* Ba2Au3Ga (Pmm2): HSE12 mean atomic volume 28.6 Å3/atom